Simulation summary

2-atom Nb cluster on hydroxylated α-Al2O3(0001), with 15.3 bridging OH per nm², lowest-energy non-flat-lying structure; r2SCAN+rVV10; shortest Nb-Nb distance within the cluster 2.03 Å; shortest distance to a surface H atom 2.25 Å; net Bader charge on the cluster 0.12 e; net Hirshfeld spin moment on the cluster 1.9 μB; adhesion energy against the free cluster frozen in this shape (positive if bound) 1.63 eV